Calculated properties

HISS gives YSO (P1, triclinic) a directional harmonic mean hole mass ⟨1/mh*⟩⁻¹ of 1.686 m_0.